Computed values

AgAlGaKS4 [I-4]
functional: evGW0@r2SCAN
calculated band gap: 3.00 eV

SbSc2Te [P-6m2], same cell size and shape as Sc2SbSe
functional: HSE06
calculated band gap: 0.00 eV

S6SnTiZr [Cm], +1.6% biaxial strain parallel to (001)
functional: HSE06+D3(BJ)
calculated band gap: 1.14 eV

MgPd5 [P-62m]
functional: r2SCAN+rVV10
calculated band gap: 0.00 eV

ZnPtAs [F-43m]
functional: HSE03+SOC
calculated band gap: 0.00 eV

Hg2Mg2SSeTe2 [Amm2], same cell size and shape as Cd2Mg2STe2Se
functional: MS0
calculated band gap: 0.67 eV

Ba4SeTe3 [Pm-3m]
functional: PBEsol
calculated band gap: 1.53 eV

BaSSe2 [P-421m], -1% uniaxial strain parallel to [100]
functional: HSE06
calculated band gap: 1.88 eV

AgAl2Sc3Se8 [R3m]
functional: DD-RSH-CAM+SOC
calculated band gap: 1.18 eV

β-GaS [P63/mmc], uniaxially strained by +3% along [11-20], zero transverse strain
functional: rVV10
calculated band gap: 0.79 eV
measured: unstrained GaS (P63/mmc): band gap = 2.5 eV

Cl4CsKPd [Pmmm], +3% biaxial strain parallel to (001)
functional: WC
calculated band gap: 1.60 eV

Al2PSb [Pmc21], +0.5% biaxial strain in the (001) plane
functional: HSE06
calculated band gap: 1.45 eV

Ga2Ge2La [P-3m1]
functional: r²SCAN
calculated band gap: 0.00 eV

BaSi2 [P6/mmm], +1% uniaxial strain parallel to [11-20]
functional: AM05
calculated band gap: 0.00 eV
measured: unstrained BaSi2 (orthorhombic BaSi2 type, Pnma): band gap = 1.3 eV (300 K, indirect)

Cu2Al2S2TeSe [P1]
functional: HSE06
calculated band gap: 2.32 eV

GaOSr3 [Pm-3m]
functional: HSEsol
calculated band gap: 0.00 eV